Calculated properties

| Formula | Symmetry | Functional | Undoped Seebeck coefficient (a, 900 K) [μV/K] | Undoped Seebeck coefficient (c, 900 K) [μV/K] |
|---|---|---|---|---|
| C40 chromium disilicide | P6₂22, No. 180 | HSE06 with spin–orbit coupling | -137 | 601 |